Computed values

| Crystal | Space group | Functional | Result |
|---|---|---|---|
| AgZn2AlSe4 | I-42m | r2SCAN meta-GGA | rms displacement of Ag along c at 298 K 0.157 angstrom; square root of the mean-square displacement (MSD) of Ag along an axis normal to c at 298 K 0.153 angstrom; rms displacement of Zn along c at 298 K 0.122 angstrom; square root of the mean-square displacement (MSD) of Zn along an axis normal to c at 298 K 0.119 angstrom; rms displacement of Al along c at 298 K 0.097 angstrom; square root of the mean-square displacement (MSD) of Al along an axis normal to c at 298 K 0.103 angstrom |
| CaY2Te2Se2 | #10 | r²SCAN+rVV10 | r.m.s. amplitude of vibration of tellurium parallel to the a axis at 298 K 0.101 angstrom; rms displacement of Te along the b axis at 298 K 0.090 angstrom; rms displacement of Te along c at 298 K 0.101 angstrom; r.m.s. amplitude of vibration of selenium parallel to the a axis at 298 K 0.093 angstrom; rms displacement of Se along the b axis at 298 K 0.101 angstrom; rms displacement of Se along c at 298 K 0.097 angstrom |
| CaH2P4O12 | #14 | r2SCAN meta-GGA | r.m.s. amplitude of vibration of phosphorus parallel to the a axis at 298 K 0.108 angstrom; rms displacement of P along the b axis at 298 K 0.099 angstrom; rms displacement of P along c at 298 K 0.091 angstrom; r.m.s. amplitude of vibration of oxygen parallel to the a axis at 298 K 0.134 angstrom; rms displacement of O along the b axis at 298 K 0.121 angstrom; rms displacement of O along c at 298 K 0.128 angstrom |
| ZnIrTaO6 | #102 | r2SCAN meta-GGA | rms displacement of Zn along c at 298 K 0.067 angstrom; square root of the mean-square displacement (MSD) of Zn along an axis normal to c at 298 K 0.084 angstrom; rms displacement of Ir along c at 298 K 0.049 angstrom; square root of the mean-square displacement (MSD) of Ir along an axis normal to c at 298 K 0.053 angstrom; rms displacement of Ta along c at 298 K 0.066 angstrom; square root of the mean-square displacement (MSD) of Ta along an axis normal to c at 298 K 0.061 angstrom |